Calculated properties

HSE gives the (11-20) surface of LaZnAsN in R3m (4.0 Å film) (remark: doubtful: it includes the strain energy of another functional's geometry) a surface energy σ of 0.75 J/m2.